Computed values

## AsB2N in P3m1
r2SCAN+rVV10 results
density of states within about 0.4 eV of the Fermi level: 0.188 states/eV per atom